Calculated properties

At the r2SCAN meta-GGA level, Pt2Co4NiAl7 (space group Pm) shows a mean distance from Ni to its 8 nearest neighbours of 2.522 Å and a mean distance from Co to its 8 nearest neighbours of 2.481 Å.

At the r2SCAN meta-GGA level, Ti2NiPd3Si2Ge2 (space group C2) shows a mean distance from Ni to its 8 nearest neighbours of 2.527 Å and a mean distance from Pd to its 8 nearest neighbours of 2.582 Å.

According to DFT (PBEsol), CoNi4Al3 (space group Cmmm) has a mean distance from Ni to its 8 nearest neighbours of 2.487 Å.